DFT results

Crystal  Space group  System  Functional  Result
trigonal SrTa2O6 (strontium metatantalate)  P-31m  using the BaTa2O6 cell parameters  DFT-r2SCAN  average nearest-neighbor distance 2.079 angstrom; average nearest-neighbor distance at the 6-coordinate Sr site 2.683 angstrom
tetragonal Si2C (disilicon carbide)  I-4m2  using the Ge2C cell parameters  DFT-r2SCAN  average nearest-neighbor distance 2.097 angstrom; average distance from the Si site to the atoms in its nearest-neighbour shell 2.146 angstrom